Simulation summary

Q: What does r²SCAN+SOC give for Hf$_{3}$Ru$_{2}$Pd [P4/mmm] (remark: doubtful: it includes the strain energy of another functional's geometry)?
A: The formation energy from the elements is -0.77 eV per atom.

Task: estimate the GAM result for CsTl$_{4}$I$_{5}$ [Immm] (remark: doubtful).
Answer: orientationally averaged effective hole mass (harmonic average) 0.745 m0

Task: estimate the r²SCAN result for Cl incorporated on the O sublattice in Ba$_{6}$Ge$_{2}$O [P2$_{1}$/c] (site fraction 1/4).
Answer: net spin magnetisation per cell 1 Bohr magnetons and maximum local spin moment 0.042 Bohr magnetons

Task: estimate the SCAN result for V$_{3}$Se$_{4}$ [C2/m] (remark: doubtful: it includes the strain energy of another functional's geometry).
Answer: formation energy from the elements -0.90 eV per atom

Task: estimate the GAM result for the (100) face of Sc$_{5}$Bi [Cmmm] (4.5 Å thick layer) (remark: doubtful: it includes the strain energy of another functional's geometry).
Answer: γ$_{surf}$ 1.24 J/m²

Q: What does r²SCAN give for the (010) face of TiSi [Cmmm] (12.4 Å thick layer)?
A: The average DOS within approximately ±0.2 eV of the Fermi level is 0.634 states/eV per atom.

When SnO (P4/nmm) is measured, the ionisation energy is 4.65 eV (film, p-type, measured in air, photoelectron spectroscopy in air).
Task: estimate the EV93 result for the (010) face of SnO [P2$_{1}$2$_{1}$2$_{1}$] (5.4 Å thick layer).
Answer: VBM depth below vacuum 4.79 eV

Task: estimate the r²SCAN+rVV10 result for Cu incorporated on the Co sublattice in full-Heusler Co$_{2}$FeSi (site fraction 1/16).
Answer: average DOS within approximately ±0.4 eV of the Fermi level 0.316 states/eV per atom, spin polarisation near the Fermi level -12.18 %, net spin magnetisation per cell 45.78 Bohr magnetons and maximum local spin moment 3.120 Bohr magnetons

Task: estimate the DFT-LDA result for Zr5Ru [C2/m].
Answer: average DOS within approximately ±0.2 eV of the Fermi level 1.242 states/eV per atom

Task: estimate the GGA-PBEsol result for a neutral vacancy on the vanadium sublattice (next to 6 S) in W$_{2}$V$_{2}$S$_{7}$Se [P3m1] (36-atom supercell, referenced to the pure elements) (remark: doubtful: it includes the strain energy of another functional's geometry).
Answer: formation enthalpy 5.38 eV

Q: What does GGA-PBEsol give for Zn incorporated on the Al sublattice in ScFe$_{2}$Al$_{4}$ [I4/mmm] (site fraction 1/16)?
A: The average DOS within approximately ±0.4 eV of the Fermi level is 0.623 states/eV per atom, the spin polarisation near the Fermi level is -6.77 %, the net spin magnetisation per cell is 11.32 Bohr magnetons and the maximum local spin moment is 1.572 Bohr magnetons.

Q: What does r²SCAN give for Sn incorporated on the Ga sublattice (site 2 of 2) in In$_{3}$Ga$_{2}$P$_{4}$As [Cm] (site fraction 1/6) (remark: doubtful)?
A: The ΔE$_{sub}$ is 1.47 eV.

Task: estimate the HSE result for Ag2Cu7 [I4/mmm].
Answer: average DOS within approximately ±0.2 eV of the Fermi level 0.232 states/eV per atom

Q: What does r²SCAN give for Sn3SiO8 [P3m1]?
A: The atomic volume is 25.2 Å3/atom.

Q: What does HSE give for Cu$_{2}$CoSiO$_{5}$ [C2/m] (remark: doubtful)?
A: The total magnetic moment per atom is 0.33 Bohr magnetons per atom.

Task: estimate the HISS result for a sheet of HfW2O8 [P-3m1] (1 layer).
Answer: theoretical E$_{g}$^dir 6.305 eV

Q: What does GGA-PBEsol give for the (100) surface of SrMnSi [P4/nmm] (3.9 Å film)?
A: The vacuum work function is 3.52 eV.

Task: estimate the GGA-PBEsol result for the (110) face of CdZn$_{2}$O$_{3}$ [I4/mmm] (4.5 Å thick layer).
Answer: γ$_{surf}$ 0.58 J/m²

Task: estimate the HISS+SOC result for the (100) face of BaPd$_{2}$Sn$_{2}$ [P4/nmm] (7.1 Å thick layer) (remark: doubtful: it includes the strain energy of another functional's geometry).
Answer: γ$_{surf}$ 0.80 J/m²

Q: What does r²SCAN+D3(BJ)-ATM+SOC give for Hf3ZrSb2As2 [P3m1]?
A: The average DOS within approximately ±0.4 eV of the Fermi level is 0.277 states/eV per atom.

Q: What does GGA-PBEsol give for Zr incorporated on the Ti sublattice in TiPo [P6$_{3}$/mmc] (site fraction 1/18)?
A: The cell length a is 3.736 Å, the lattice constant c is 7.534 Å, the average bond length at the dopant site (6 nearest neighbors) is 2.983 Å and the volumetric strain based on volume per atom is 0.948 %.

Task: estimate the GGA-PBEsol result for Hg2MgSTeSe [Cm].
Answer: mean Te–neighbor distance (4 nearest neighbors) 2.776 Å and mean Se–neighbor distance (4 nearest neighbors) 2.644 Å

Task: estimate the HSE06+D3(BJ) result for a sheet of VP2S6 [R3] (2 layers) (remark: doubtful: differences from other cells or methods may come from unequal k-meshes, smearings or other settings).
Answer: maximum local spin moment 1.152 Bohr magnetons

Q: What does PBEsol+D3(BJ) give for the (100) face of CuClI [P-1] (16.2 Å thick layer)?
A: The vacuum work function is 6.06 eV.

Task: estimate the r²SCAN result for a neutral vacancy on the Pd sublattice (10-fold site) in Ca$_{3}$Pd$_{4}$Bi$_{2}$ [C2/m] (36-atom simulation cell).
Answer: avg. 1NN radial relaxation around the defect (+ outward, − inward) -0.031 Å and maximum host-atom displacement 0.186 Å

Task: estimate the vdW-DF-cx result for a neutral vacancy on the As sublattice (site 1 of 2) in Ga$_{6}$NP$_{3}$As$_{2}$ [P1] (24-atom simulation cell).
Answer: theoretical HOMO-LUMO energy gap ΔE$_{HL}$ 0.000 eV

Task: estimate the r²SCAN result for Ca substituting for Nb in Nb3Te4 [P63/m] (1 in 12).
Answer: average DOS within approximately ±0.4 eV of the Fermi level 0.409 states/eV per atom

Task: estimate the HISS result for the (100) surface of Ga5P2As2Sb [C2] (13.4 Å film).
Answer: theoretical electronic band gap 1.67 eV

Task: estimate the vdW-DF3-opt2 result for the (110) face of RhNiZn$_{2}$ [Fm-3m] (8.2 Å thick layer).
Answer: average DOS within approximately ±0.2 eV of the Fermi level 0.514 states/eV per atom

Q: What does r²SCAN give for BaCu$_{2}$O$_{3}$ [P2/m]?
A: The atomic volume is 14.9 Å3/atom.

Task: estimate the r²SCAN result for a neutral Au vacancy (site 1 of 4) in CaAu4Al8Si [P4mm] (28-atom cell).
Answer: avg. 1NN radial relaxation around the defect (+ outward, − inward) -0.134 Å and maximum host-atom displacement 0.142 Å

Q: What does HSE give for Rh$_{2}$InP [Pmmn]?
A: The average DOS within approximately ±0.4 eV of the Fermi level is 0.258 states/eV per atom.